{"formula": "Ga4PAsSb2", "sg": "Cm, no. 8", "xc": "r²SCAN", "average volume per atom [Å³ per atom]": 25}
{"formula": "InS (indium(II) sulfide)", "case": "2D slab", "xc": "rVV10", "formation energy [eV/atom]": -0.5}
{"formula": "PtPdSe4", "sg": "P2/m", "xc": "rSCAN", "N(E) within ~0.4 eV of EF [states/eV per atom]": 0.306}
{"formula": "Cu4O2SeS", "sg": "P2, no. 3", "case": "(1+1) SL", "xc": "GGA-PBEsol", "density ρ [g cm⁻³]": 5.809, "mean nearest-neighbour distance [Å]": 2.039, "a [Å]": 4.464, "unit cell dimension b [Å]": 4.456, "c-axis lattice parameter [Å]": 5.712, "conventional unit-cell parameter β [degrees]": 91.55}
{"formula": "NbSSe", "case": "2D slab, two stacked monolayers, same orientation, selenium over hollow sites", "xc": "LDA", "N(E) within ~0.2 eV of EF [states/eV per atom]": 0.895}
{"formula": "BeFeNiSi", "sg": "F-43m", "xc": "LDA", "N(E) within ~0.4 eV of EF [states/eV per atom]": 0.463}
{"formula": "Mo2TeSSe2", "sg": "R3m", "case": "1 + 1 superlattice", "xc": "PBE+D3(BJ)", "hole eff. mass (directional harmonic avg.) [m_e]": 0.983, "VRH shear modulus G [GPa]": 40.61, "aggregate Young's modulus Y (VRH) [GPa]": 98.06, "stiffness matrix element C11 [GPa]": 184.0, "stiffness matrix element C12 [GPa]": 41.84, "stiffness matrix element C13 [GPa]": 17.96}
{"formula": "Zn6SSe5", "sg": "Cm, no. 8", "xc": "GLLB-SC", "hole eff. mass (directional harmonic avg.) [m_e]": 0.293}
{"formula": "Cu (copper)", "xc": "AM05", "N(E) within ~0.4 eV of EF [states/eV per atom]": 0.309, "unscreened plasma energy averaged over polarisation directions [eV]": 8.845, "bulk resistivity × MFP, directional mean [10⁻¹⁶ Ω m²]": 6.782, "measured": "plasma energy = 8.7 eV (Drude fit with constant interband permittivity)"}
{"formula": "Zn2Hg2TeSSe2", "sg": "R3m, no. 160", "case": "(1+1) SL", "xc": "SevenNet-l3i5 (machine-learned potential)", "VRH shear modulus G [GPa]": 14.65, "aggregate Young's modulus Y (VRH) [GPa]": 39.61, "stiffness matrix element C11 [GPa]": 63.97, "stiffness matrix element C12 [GPa]": 31.94, "stiffness matrix element C13 [GPa]": 32.84, "stiffness matrix element C33 [GPa]": 81.52}
{"formula": "MnSSe", "sg": "P2/m, no. 10", "xc": "rev-vdW-DF2", "magnetic moment per atom [μ_B/atom]": 0.9}
{"formula": "GaAlY6C2", "sg": "R-3m, no. 166", "case": "(2+2) SL", "xc": "SevenNet-l3i5 (machine-learned potential)", "average volume per atom [Å³ per atom]": 23}
{"formula": "TiTaZr2Si4", "sg": "Pm, no. 6", "case": "(2+2) SL", "xc": "PET-MAD-S 1.6 (machine-learned potential)", "formation energy [eV/atom]": -0.8}
{"formula": "MoNbCSi", "sg": "P3m1, no. 156", "xc": "GGA-PBEsol", "N(E) within ~0.4 eV of EF [states/eV per atom]": 0.606}
{"formula": "NiIrRu2", "sg": "I4/mmm, no. 139", "xc": "LDA", "remark": "doubtful: it includes the strain energy of another functional's geometry", "formation energy [eV/atom]": 0.1}
{"formula": "NbTaC2", "sg": "P-3m1, no. 164", "xc": "r²SCAN", "remark": "doubtful: it includes the strain energy of another functional's geometry", "formation energy [eV/atom]": -0.6}
{"formula": "Hg2CdZnS2Te2", "sg": "P3m1, no. 156", "case": "(1+1) SL", "xc": "PBEsol+D3", "remark": "doubtful: it includes the strain energy of another functional's geometry", "formation energy [eV/atom]": -0.3}
{"formula": "AlInPAs", "sg": "Pm, no. 6", "xc": "GGA-PBE", "mean separation ⟨d⟩ between aluminum and its 4 closest neighbors [Å]": 2.475}
{"formula": "W2NbTaGe2Si6", "sg": "Pm, no. 6", "case": "(1+1) SL", "xc": "PET-MAD-S 1.6 (machine-learned potential)", "VRH shear modulus G [GPa]": 146.9, "aggregate Young's modulus Y (VRH) [GPa]": 341.5, "Poisson's ratio from the Hill-averaged bulk and shear moduli": 0.163, "longitudinal wave speed cL in a polycrystal [km s⁻¹]": 6.277, "aggregate shear-wave velocity VS [km s⁻¹]": 3.985, "Debye temperature derived from elastic moduli [K]": 537.6}
{"formula": "Sn2S3Te", "sg": "C2", "xc": "r²SCAN", "remark": "doubtful", "hole eff. mass (directional harmonic avg.) [m_e]": 1.184}
{"formula": "ScSbTe3", "case": "2D slab, 180°-twisted bilayer, Te-on-Sb stacking", "xc": "LDA", "remark": "doubtful", "E_vac − E_CBM [eV]": 3.5}
{"formula": "TiHfSiGe", "sg": "Pmmm, no. 47", "case": "(1+1) SL", "xc": "r²SCAN+rVV10", "formation energy [eV/atom]": -0.5}
{"formula": "Zr4CN3", "sg": "C2/m, no. 12", "xc": "GGA-PBEsol", "N(E) within ~0.4 eV of EF [states/eV per atom]": 0.288}
{"formula": "SnTe2 (tin ditelluride)", "case": "2D slab, 180°-twisted bilayer, Te-on-Sn stacking", "xc": "RPBE+D3", "remark": "doubtful", "N(E) within ~0.2 eV of EF [states/eV per atom]": 0.432}